Calculated properties

ordered InP0.5As0.375Sb0.125 (space group P3m1, trigonal), Ge_{As} center (site 3 of 3), 1 in 9
functional: r2SCAN meta-GGA
cell parameter a: 4.265 Å
lattice parameter c: 28.29 Å
average distance from the dopant site to its 4 nearest neighbors: 2.593 Å
volumetric strain based on volume per atom: -0.152 %

Ba2Pd6SiP (space group R-3m, rhombohedral), neutral P_{i} center, 30-atom cell
functional: r²SCAN+SOC
density of states within about 0.4 eV of the Fermi energy: 0.331 states/eV per atom

Zr4GaSi (space group P4/mcc)
functional: SevenNet-0 (machine-learned potential)
average volume per atom: 20 Å³ per atom

Ba2UCoO6 (space group Fm-3m)
functional: GGA-PBEsol
total magnetic moment per atom: 0.3 μ_B/atom

La5Rh2Ge (space group Fmmm, orthorhombic)
functional: GGA-PBEsol
density of states within about 0.4 eV of the Fermi energy: 0.907 states/eV per atom

Ti2NiAl (space group I4/mmm), neutral Al vacancy, 32-atom cell, from the pure elements
functional: HSE06 hybrid DFT
remark: doubtful: it includes the strain energy of another functional's geometry
formation enthalpy: 3.7 eV

In2Ga4As3Sb3 (space group P31m, trigonal)
functional: SCAN+rVV10
theoretical HOMO-LUMO energy gap ΔEHL: 0.000 eV

Co3Ni2Ag (space group P-6m2), (11-20) surface, 7.6 Å film
functional: HSE06 hybrid DFT
remark: doubtful: the cells may be in different spin or electronic states, so their differences needn't come from the stated change
total magnetic moment per atom: 1.3 μ_B/atom

RhPtSi (space group F-43m, cubic), Al_{Pt} center, 1 in 8
functional: HISS
density of states within about 0.4 eV of the Fermi energy: 0.176 states/eV per atom

Au5Zn4Ge(110) (space group P4/mmm, tetragonal), 4.5 Å film
functional: GGA-PBEsol
average distance from each atom to its closest neighbor: 2.660 Å
vertical distance between the film's topmost and bottommost nuclei: 2.642 Å
smallest interatomic separation: 2.645 Å

Cd3AsI3 (space group Pm, monoclinic), neutral V_{As} center, 28-atom cell
functional: r2SCAN meta-GGA
net magnetic moment of the simulation cell (spin only): 1 μ_B
highest spin moment of any atom: 0.091 μ_B

Zr8Au(001) (space group I4/mmm, tetragonal), 8.4 Å film
functional: HISS
density of states within about 0.2 eV of the Fermi energy: 0.646 states/eV per atom